GaSb-I, substitutional F impurity at the Sb site by DD-RSH-CAM => nearest-neighbor F-Ga distance (charge state 0) 1.99 Å, off-centre displacement of the F atom at charge 0 1.24 Å, nearest-neighbor F-Ga distance (charge state -2) 1.90 Å, off-centre displacement of the F atom at charge -2 1.24 Å